Simulation summary

## triclinic Pb2CdS2Se in P1, No. 1
r2SCAN+rVV10 results
volume per atom: 26 Å³/atom

## SrMg2CrN4 in Pmn21, S substituting for N (site 1 of 3), 1 in 16
GW (G₀W₀@r2SCAN) results
calculated energy of the lowest unoccupied state relative to the highest occupied state: 1.461 eV

## hexagonal NbMnAs in P-62m, No. 189
HISS results
remark: not the ground state
D(E) averaged from about 0.4 eV below to about 0.4 eV above E_F: 0.347 states/eV per atom
spin polarization ratio near the Fermi energy: 9.14 %
maximum local spin moment: 4.018 μB

## monoclinic Ag3Br4Cl in Cm, No. 8
DFT-PBEsol results
D(E) averaged from about 0.4 eV below to about 0.4 eV above E_F: 0.444 states/eV per atom
Ag3Cl5–Ag3Br5 mixing energy (C2/m endmembers as reference): 0.428 meV per atom

## tetragonal In3NSb2 in I-4m2, No. 119
r2SCAN+D3(BJ)-ATM results
volume per atom: 27 Å³/atom

## tetragonal Mg2ScZn (110) surface in P4mm, No. 99, d_slab = 13.3 Å
DFT (r2SCAN) results
mean nearest-neighbor separation: 2.878 Å
extent of the slab's atomic coordinates along the surface normal: 11.43 Å
minimum interatomic distance: 2.782 Å

## trigonal MgZn3Te4 (11-20) surface in P3m1, No. 156, d_slab = 10.8 Å
r2SCAN+rVV10 results
remark: doubtful: it includes the strain energy of another functional's geometry
surface energy: 0.4 J/m²

## trigonal MgHgZn4Te6 in P3m1, No. 156, Be-on-Mg substitution (Be_Mg), substituted fraction x = 1/4
r2SCAN+rVV10 results
calculated largest gap near E_F: 1.034 eV
calculated energy of the lowest unoccupied state relative to the highest occupied state: 1.034 eV